Computed values

gaseous MnBr(CO)3, name: bromotricarbonylmanganese; r2SCAN-D4//ωB97X-D3(BJ) (remark: not checked against measurements; the double hybrid and the other functionals disagree); vertical ionization energy 9.26 eV
gaseous TaH2Cl3, name: trichlorodihydridotantalum; r2SCAN-D4//ωB97X-D3(BJ) (remark: not checked against measurements); vertical ionization energy 10.25 eV; adiabatic ionization energy (the cation is rearranged) 8.39 eV; vertical electron affinity 1.37 eV; adiabatic electron affinity 1.66 eV; anion vertical detachment energy 1.97 eV
gaseous CuCl(OH), name: chloro(hydroxo)copper; PBE0-D3(BJ)//ωB97X-D3(BJ) (remark: not checked against measurements); vertical ionization energy 10.67 eV
gaseous NbO2F, name: fluorodioxoniobium; CCSD(T)//ωB97X-D3(BJ) (remark: not checked against measurements); vertical ionization energy 11.20 eV; adiabatic ionization energy 10.86 eV; vertical electron affinity 2.12 eV; adiabatic electron affinity 2.31 eV; anion vertical detachment energy 2.36 eV
gaseous Pt(CO)2(PH3), name: dicarbonyl(phosphine)platinum; CCSD(T)//ωB97X-D3(BJ) (remark: not checked against measurements); vertical ionization energy 8.45 eV; adiabatic ionization energy 7.69 eV; vertical electron affinity 0.51 eV; adiabatic electron affinity 0.73 eV; anion vertical detachment energy 0.80 eV
gaseous CH2NHMe, name: methylaminomethyl radical; ωB97M-V//ωB97X-D3(BJ) (remark: not checked against measurements); vertical ionization energy 6.58 eV
gaseous Me2SO2, name: dimethyl sulfone; CCSD(T)//ωB97X-D3(BJ); vertical ionization energy 10.96 eV; adiabatic ionization energy 10.65 eV
gaseous TaCl5(PMe3), name: pentachloro(trimethylphosphine)tantalum; ωB97M-V//ωB97X-D3(BJ) (remark: not checked against measurements); vertical ionization energy 9.69 eV; adiabatic ionization energy 8.86 eV; vertical electron affinity 2.05 eV; adiabatic electron affinity 2.39 eV; anion vertical detachment energy 2.69 eV
gaseous TeH(iPr), name: hydrido(isopropyl)tellurium; CCSD(T)//ωB97X-D3(BJ) (remark: not checked against measurements); vertical ionization energy 8.18 eV; adiabatic ionization energy 8.13 eV; adiabatic electron affinity (the anion is in loosely held pieces) 0.11 eV; anion vertical detachment energy (the anion is in loosely held pieces) 2.15 eV
gaseous Rh(CNMe), name: (methyl isocyanide)rhodium; CCSD(T)//ωB97X-D3(BJ) (remark: not checked against measurements); vertical ionization energy 6.66 eV; adiabatic ionization energy 6.60 eV; adiabatic electron affinity 1.07 eV; anion vertical detachment energy 1.39 eV
gaseous MgCl(OtBu), name: (tert-butoxo)chloromagnesium; PBE0-D3(BJ)//ωB97X-D3(BJ) (remark: not checked against measurements); vertical ionization energy 9.32 eV; adiabatic ionization energy 8.82 eV; vertical electron affinity 0.32 eV; adiabatic electron affinity 0.88 eV; anion vertical detachment energy 1.73 eV
gaseous MoFCl, name: chlorofluoromolybdenum; B2GP-PLYP-D3(BJ)//ωB97X-D3(BJ) (remark: not checked against measurements); vertical ionization energy 8.93 eV; adiabatic ionization energy 8.67 eV; vertical electron affinity 1.12 eV; adiabatic electron affinity 1.89 eV; anion vertical detachment energy 2.37 eV
gaseous InCl2(OSiMe3), name: dichloro(trimethylsiloxo)indium; ωB97M-V//ωB97X-D3(BJ) (remark: not checked against measurements); vertical ionization energy 10.18 eV; adiabatic ionization energy 9.12 eV; vertical electron affinity 0.82 eV; adiabatic electron affinity 2.27 eV; anion vertical detachment energy 3.50 eV
gaseous SbH2Ph, name: dihydrido(phenyl)antimony; CCSD(T)//ωB97X-D3(BJ) (remark: not checked against measurements; an electronic state is unsure); vertical ionization energy 9.26 eV
gaseous Sn(NCO)4, name: tetrakis(isocyanato)tin; ωB97M-V//ωB97X-D3(BJ) (remark: not checked against measurements); vertical ionization energy 11.57 eV; adiabatic ionization energy 10.85 eV; vertical electron affinity 0.59 eV; adiabatic electron affinity 2.54 eV; anion vertical detachment energy 4.29 eV
gaseous HBr, name: hydrogen bromide; r2SCAN-D4//ωB97X-D3(BJ) (remark: this method's mean absolute error is over its lab check's limit); vertical ionization energy 11.57 eV
gaseous HfCl3(OAc), name: (acetato)trichlorohafnium; ωB97M-V//ωB97X-D3(BJ) (remark: not checked against measurements); vertical ionization energy 11.33 eV; adiabatic ionization energy 10.34 eV; vertical electron affinity 0.36 eV; adiabatic electron affinity 0.88 eV; anion vertical detachment energy 2.35 eV
gaseous ZrMeCl, name: chloro(methyl)zirconium; CCSD(T)//ωB97X-D3(BJ) (remark: not checked against measurements; a ground state's spin is unsure; not a one-electron transition, so may not be a spectrum's first strong band); vertical ionization energy 6.92 eV
gaseous PH2(SMe), name: (methanethiolato)phosphine; ωB97M-V//ωB97X-D3(BJ) (remark: not checked against measurements); vertical ionization energy 9.21 eV; adiabatic ionization energy 8.60 eV
gaseous ZrMe(OMe), name: methoxo(methyl)zirconium; r2SCAN-D4//ωB97X-D3(BJ) (remark: not checked against measurements; a ground state's spin is unsure); vertical ionization energy 6.22 eV; adiabatic ionization energy 5.85 eV; vertical electron affinity 0.44 eV; adiabatic electron affinity 0.52 eV
gaseous SiMe2(nBu), name: butyldimethylsilicon; B2GP-PLYP-D3(BJ)//ωB97X-D3(BJ) (remark: not checked against measurements); vertical ionization energy 7.00 eV; adiabatic ionization energy 5.74 eV; vertical electron affinity 0.22 eV; anion vertical detachment energy 1.41 eV
gaseous SeI3, name: selenium triiodide; PBE0-D3(BJ)//ωB97X-D3(BJ) (remark: not checked against measurements); vertical ionization energy 8.14 eV; adiabatic ionization energy 7.65 eV; adiabatic electron affinity 3.68 eV
gaseous VO(OMe)3, name: trimethoxooxovanadium; B2GP-PLYP-D3(BJ)//ωB97X-D3(BJ) (remark: not checked against measurements; spin-contaminated); vertical ionization energy 10.07 eV
gaseous IrCl3(OH), name: trichloro(hydroxo)iridium; r2SCAN-D4//ωB97X-D3(BJ) (remark: not checked against measurements); vertical ionization energy 9.99 eV; adiabatic ionization energy 9.35 eV; vertical electron affinity 3.63 eV; adiabatic electron affinity 3.83 eV; anion vertical detachment energy 3.94 eV
gaseous TeH(SMe), name: hydrido(methanethiolato)tellurium; ωB97M-V//ωB97X-D3(BJ) (remark: not checked against measurements); vertical ionization energy 8.63 eV; adiabatic ionization energy 8.09 eV; adiabatic electron affinity 0.82 eV; anion vertical detachment energy 1.78 eV
gaseous MoCl5(OH), name: pentachloro(hydroxo)molybdenum; PBE0-D3(BJ)//ωB97X-D3(BJ) (remark: not checked against measurements); vertical ionization energy 10.57 eV; adiabatic ionization energy (the cation is rearranged) 9.02 eV; vertical electron affinity 4.25 eV; adiabatic electron affinity 4.54 eV; anion vertical detachment energy 4.66 eV
gaseous Zn(EtCp), name: (ethylcyclopentadienyl)zinc; PBE0-D3(BJ)//ωB97X-D3(BJ) (remark: not checked against measurements); vertical ionization energy 7.69 eV; adiabatic ionization energy 7.35 eV; vertical electron affinity 1.11 eV; adiabatic electron affinity (the anion is in loosely held pieces) 1.79 eV; anion vertical detachment energy (the anion is in loosely held pieces) 2.58 eV
gaseous ZrS, name: zirconium monosulfide; ωB97M-V//ωB97X-D3(BJ) (remark: not checked against measurements; a ground state's spin is unsure; spin-contaminated; not a one-electron transition, so may not be a spectrum's first strong band); vertical ionization energy 6.82 eV
gaseous GeCl2(NCMe), name: (acetonitrile)dichlorogermanium; PBE0-D3(BJ)//ωB97X-D3(BJ) (remark: not checked against measurements); vertical ionization energy 9.09 eV; adiabatic ionization energy 8.26 eV; adiabatic electron affinity (the anion is in loosely held pieces) 1.54 eV; anion vertical detachment energy (the anion is in loosely held pieces) 2.19 eV
gaseous AlMe2(NH3), name: amminedimethylaluminium; CCSD(T)//ωB97X-D3(BJ) (remark: not checked against measurements); vertical ionization energy 5.88 eV; adiabatic ionization energy 4.92 eV; adiabatic electron affinity 0.39 eV; anion vertical detachment energy 0.57 eV
gaseous Si(OMe)3(OPh), name: trimethoxy(phenoxy)silane; r2SCAN-D4//ωB97X-D3(BJ) (remark: not checked against measurements); vertical ionization energy 8.20 eV; adiabatic ionization energy 7.76 eV
gaseous MoBr4, name: molybdenum tetrabromide; r2SCAN-D4//ωB97X-D3(BJ) (remark: not checked against measurements); vertical ionization energy 8.25 eV; adiabatic ionization energy 8.23 eV; vertical electron affinity 1.93 eV; adiabatic electron affinity 2.62 eV; anion vertical detachment energy 3.12 eV